DFT results

1. BiO4Sc (P2/c, monoclinic): PET-OMat-S+D3(BJ) (machine-learned potential) frequency of the lowest Γ-point optical mode (negative values denote imaginary frequencies) 111.5 cm-1, mean κ_lat (T = 300 K) 10.25 W/(m K), orientation-averaged phonon thermal conductivity at room temperature for isotopically pure material 10.26 W/(m K)